Calculated properties

Task: estimate the SCAN result for Ga2InPt2Sc [P-3m1, trigonal] (remark: doubtful: it includes the strain energy of another functional's geometry).
Answer: enthalpy of formation -0.9 eV/atom